DFT results

ωB97X-D3(BJ) predicts that gaseous Si(allyl)H3⁺ (doublet, cation of: (allyl)silane) has a largest H-Si-allyl angle of 127 degrees.